Simulation summary

Formula	Symmetry	System	Method	Remark	Result
bare Nb(110) substrate	-	ordered monolayer of the carboxylic acid C7H6O2 (R-COOH → RCOO* + ½ H2, R = phenyl)	optB88-vdW on rev-vdW-DF2 geometries	not checked against measurements; a small difference, which magnifies errors; at one density or more, a carboxylate has bent over, and binds through its carbon too	reaction energy per additional molecule as coverage goes from 3.72 to 4.34 nm⁻² (negative if favourable) -3.6 eV; reaction energy per additional molecule as coverage goes from 4.34 to 5.21 nm⁻² (negative if favourable) -1.1 eV
bare rutile TiO2(110)	-	ordered monolayer of the thiol C11H24OS (R-SH → RS* + H*, R = 11-hydroxyundecyl, H* on a surface anion), 5.23 molecules per nm², 2 per cell	optB88-vdW on rev-vdW-DF2 geometries	not checked against measurements; sensitive to the slab's thickness; not every molecule is bonded to the surface; protons moved, so the layer isn't quite the equation's product	monolayer formation energy per molecule from the uncoated substrate and the vapor (negative values favorable) -2.04 eV
ordered Hf$_{0.5}$Zr$_{0.5}$O$_2$	Pc	aluminum–tantalum complex ($\mathrm{Al_{Zr}}$–$\mathrm{Ta_{Hf}}$), polar orthorhombic phase, Hf and Zr in alternate (001) planes, charge 0, atom: Al with 6 O at 1.90 to 2.10 Å, part of the defect	PBEsol ΔSCF on r2SCAN geometries	such values missed their lab check, which had only other elements	Al 2p XPS chemical shift vs. Al on the Hf site (q = -1) 0.06 eV
pristine NiAl(110)	-	ordered monolayer of the phosphonic acid C12H24F3O3P (R-PO(OH)2 → RPO3H* + ½ H2, R = 12,12,12-trifluorododecyl), 3.46 molecules/nm², 2 per cell	BEEF-vdW on rev-vdW-DF2 geometries	not checked against measurements	monolayer formation energy per molecule from the uncoated substrate and the vapor (negative values favorable) -2.93 eV; Φ$_{bare}$ 4.91 eV